Computed values

We ran DFT-r2SCAN on a Zn atom (bonded to 4 O; 3.62 Å from the defect) at interstitial H (charge -1; as H on metal; nearest metals Zn at 1.6 Å, Zn at 1.8 Å, Zn at 2.6 Å, Ga at 2.9 Å and Zn at 3.2 Å) in amorphous Ga-Zn-O with Ga:Zn = 1:5 (remark: such values missed their lab check; a learned potential made the glass; usually not the lowest form at this charge; the sign means little, as η is near 1) and found that its QCC C_Q for Zn-67 is -23.9 MHz and its EFG tensor asymmetry is 0.90.
We ran LAK on r²SCAN geometries on a Zn atom (bonded to 4 O at 1.87 to 2.23 Å) in low-density amorphous InGaZnO4 (5.24 g/cm³) (defect-free, melt-quenched sample 7) (remark: such values missed their lab check; a learned potential made the glass) and found that its QCC C_Q for Zn-67 is -32.0 MHz.
We ran DFT-r2SCAN on a Zn atom (bonded to 4 O; 3.67 Å from the defect) at an O vacancy holding one H (charge +1; as H on metal; the missing O was bonded to 2 In and 2 Zn; nearest metals Zn at 1.8 Å, Zn at 1.9 Å, In at 2.2 Å, In at 2.6 Å and Ga at 3.4 Å) in amorphous 2:1:2 indium-gallium-zinc oxide (remark: such values missed their lab check; a learned potential made the glass) and found that its QCC C_Q for Zn-67 is 30.5 MHz and its EFG tensor asymmetry is 0.80.
When a Zn atom (bonded to 3 O; 3.81 Å from the defect) at an O vacancy (charge 0; the missing O was bonded to 3 In and 1 Zn; nearest metals Zn at 1.7 Å, In at 1.8 Å, In at 2.2 Å, In at 2.6 Å and Zn at 3.5 Å) in amorphous In-Ga-Zn oxide (In:Ga:Zn = 2:1:1) is calculated with HSE06 on r²SCAN geometries (remark: such values missed their lab check; a learned potential made the glass), the QCC C_Q for Zn-67 is 57.5 MHz.
When a Zn atom (bonded to 4 O at 1.87 to 2.29 Å) in amorphous 4:2:3 indium-gallium-zinc oxide (defect-free, melt-quenched sample 5) is calculated with DFT-r2SCAN (remark: such values missed their lab check; a learned potential made the glass), the QCC C_Q for Zn-67 is -35.7 MHz and the EFG tensor asymmetry is 0.65.
We ran HSE06 on r²SCAN geometries on a Zn atom (bonded to 5 O; 2.63 Å from the defect) at interstitial H (charge -1; as H on metal; nearest metals Zn at 1.6 Å, Zn at 1.8 Å, In at 2.2 Å, Zn at 2.6 Å and Zn at 3.4 Å) in amorphous In-Zn-O with In:Zn = 1:3 (remark: such values missed their lab check; a learned potential made the glass; usually not the lowest form at this charge; includes a lasting rearrangement of the glass) and found that its QCC C_Q for Zn-67 is 19.0 MHz.
When a Zn atom (bonded to 4 O and 1 H; to 5 O without the defect; 2.21 Å from the defect) at an O vacancy holding two H (charge 0; as two H on metals; the missing O was bonded to 2 Ga and 1 Zn; nearest metals Zn at 1.9 Å, Ga at 1.9 Å, Ga at 2.1 Å, Ga at 3.0 Å and Ga at 3.1 Å) in amorphous In-Ga-Zn oxide (In:Ga:Zn = 1:1:4) is calculated with DFT-r2SCAN (remark: such values missed their lab check; a learned potential made the glass; includes a lasting rearrangement of the glass), the QCC C_Q for Zn-67 is 19.6 MHz and the EFG tensor asymmetry is 0.58.
When a Zn atom (bonded to 4 O at 1.88 to 2.10 Å) in amorphous 3:1:1 indium-gallium-zinc oxide (defect-free, melt-quenched sample 3) is calculated with HSE06 on r²SCAN geometries (remark: such values missed their lab check; a learned potential made the glass; the sign means little, as η is near 1), the QCC C_Q for Zn-67 is -25.4 MHz.
We ran HSE06 on r²SCAN geometries on a Zn atom (neighbours O at 1.89, 1.99 and 2.11 Å; H at 1.66 Å; nearest metal Ga at 2.74 Å; 1.66 Å from the defect) at interstitial H (charge -1; as H on metal; nearest metals Zn at 1.7 Å, In at 2.1 Å, Ga at 2.2 Å, In at 3.2 Å and In at 3.7 Å) in amorphous 4:1:1 indium-gallium-zinc oxide (remark: such values missed their lab check; a learned potential made the glass; usually not the lowest form at this charge; includes a lasting rearrangement of the glass) and found that its QCC C_Q for Zn-67 is 32.2 MHz and its EFG tensor asymmetry is 0.81.
We ran HSE06 on r²SCAN geometries on a Zn atom (bonded to 4 O; 3.27 Å from the defect) at an O vacancy holding one H (charge +1; as H on metal; the missing O was bonded to 1 In and 2 Ga; nearest metals Ga at 2.0 Å, In at 2.0 Å, Ga at 2.4 Å, Ga at 3.5 Å and Zn at 3.5 Å) in amorphous 2:3:1 indium-gallium-zinc oxide (remark: such values missed their lab check; a learned potential made the glass) and found that its QCC C_Q for Zn-67 is 15.6 MHz.
We ran HSE06 on r²SCAN geometries on a Zn atom (bonded to 4 O at 1.93 to 2.04 Å) in amorphous Ga-Zn-O with Ga:Zn = 1:1 (defect-free, melt-quenched sample 2) (remark: such values missed their lab check; a learned potential made the glass) and found that its QCC C_Q for Zn-67 is 13.4 MHz.
We ran DFT-r2SCAN on a Zn atom (bonded to 4 O at 1.92 to 2.13 Å) in amorphous Ga-Zn-O with Ga:Zn = 1:2 (defect-free, melt-quenched sample 1) (remark: such values missed their lab check; a learned potential made the glass) and found that its QCC C_Q for Zn-67 is 23.4 MHz and its EFG tensor asymmetry is 0.69.